Compound & Symmetry & System & Method & Remark & Surface energy [J/m²] \\
\hline
monoclinic Rb6As2TeSe3S4 & No. 8 & (100) facet & r2SCAN & - & 0.2 \\
perovskite sodium antimonate & No. 62 & (121) facet & r2SCAN & - & 1.4 \\
full-Heusler Mn2TiAl & - & (110) facet & r2SCAN & - & 1.8 \\
tetragonal ordered CdTe0.5Se0.5 & No. 115 & (001) facet & r2SCAN+rVV10 & - & 0.5 \\
Be9BO9N & Pmm2 & (100) surface & r2SCAN & may be polar & 1.9 \\
YCo4Si & Cmmm & (041) surface & r2SCAN & - & 1.9 \\
monoclinic MgB12H9 & No. 12 & (001) facet & r2SCAN & may be polar & 0.9 \\
tetragonal Tl5Te2I & No. 140 & (101) facet & r2SCAN+rVV10 & - & 0.3 \\
monoclinic Sr2O2(O2) & No. 12 & (20-1) facet & r2SCAN & - & 0.1 \\
Hf4Fe7Co & P-62m & (0001) surface & r2SCAN & - & 2.6 \\
SiI2F2 & Fmm2 & (100) surface & r2SCAN & - & 0.0 \\
MnFeSi2 & P21 & (10-1) surface & r2SCAN & - & 1.9 \\
KLaVWO6 & R-3 & (0001) surface & r2SCAN & - & 1.3 \\
tetragonal TlGaAs2 & No. 122 & (102) facet & r2SCAN+rVV10 & - & 0.7 \\
trigonal K2AgHgAsSe & No. 164 & (11-23) facet & r2SCAN+rVV10 & - & 0.6 \\
orthorhombic ordered Sn0.8Ge0.2 & No. 74 & (013) facet & r2SCAN & - & 0.8 \\
orthorhombic ZnGaAlAs2S & No. 44 & (116) facet & r2SCAN & - & 0.7 \\
RaCN2 & I4/mcm & (312) surface & r2SCAN & - & 0.6 \\
tetragonal Tl2BeSnTe4 & No. 121 & (321) facet & r2SCAN+rVV10 & - & 0.4 \\
tetragonal SnTcO4 & No. 109 & (321) facet & r2SCAN & may be polar & 1.6 \\
rhombohedral Nb15Al3Sn2 & No. 155 & (01-15) facet & r2SCAN & - & 2.1 \\
Nb3V2N6 & P63/mcm & (0001) surface & r2SCAN & - & 1.7 \\
rhombohedral Bi2HgSe4 & No. 166 & (0001) facet & r2SCAN+rVV10 & - & 0.2 \\
tetragonal Ta2OsSi & No. 86 & (001) facet & PBEsol & - & 2.8 \\
tetragonal LiCuP2N4 & No. 82 & (211) facet & r2SCAN & may be polar & 2.0 \\
monoclinic ZrNbO3N & No. 4 & (100) facet & r2SCAN & - & 1.4 \\
orthorhombic MnCoSi & - & (210) facet & r2SCAN & - & 2.1 \\
Cd3InCr8AsSe3S12 & P1 & (110) surface & r2SCAN & may be polar & 0.7 \\
Li2Fe2Ru2O9 & Pbcn & (110) surface & r2SCAN & - & 1.1 \\
tetragonal NaBaAlWO6 & No. 131 & (112) facet & r2SCAN & - & 1.0 \\
rhombohedral Fe15Ni17 & No. 166 & (02-21) facet & PBEsol & - & 2.3 \\
orthorhombic HfMnAs & No. 62 & (101) facet & r2SCAN & - & 1.8 \\